Computed values

compound & symmetry & case & method & result \\
\hline
Mg$_{2}$ZnO$_{3}$ & C2/m & ε$_{biax}$ = -0.75% in the (001) plane & PBE & orientationally averaged effective hole mass (harmonic average) 1.984 m_0; ΔE vs. the undeformed cell 1.308 meV atom⁻¹; mean in-plane stress (negative in compression) -2.607 GPa \\
aluminum nitride & - & nanosheet & r2SCAN & orientationally averaged effective hole mass (harmonic average) 1.489 m_0 \\